Calculated properties

At the r2SCAN level, neutral O_i in RbK4CuSb2 [R-3m] (32-atom supercell, elemental reference states) shows a formation energy of -2.35 eV.

At the r2SCAN level, a neutral niobium-on-tantalum antisite defect (NbTa) in cubic ordered KTa$_{0.75}$Nb$_{0.25}$O$_3$ [Im$\bar{3}$m, cubic] (40-atom cell, from the pure elements) shows a formation energy of 0.79 eV.

At the HSE06 level, a neutral Ru vacancy (site 3 of 4) in Ru4IrNiAl6 [P4mm] (48-atom cell, from the pure elements) (remark: doubtful: it includes the strain energy of another functional's geometry) shows a formation energy of 1.73 eV.

At the r2SCAN level, a neutral lead-site vacancy (VPb) (site 1 of 7) in triclinic Pb$_7$SSe$_2$Te$_4$ [P1, triclinic] (28-atom cell, from the pure elements) (remark: doubtful: it includes the strain energy of another functional's geometry) shows a formation energy of 1.92 eV.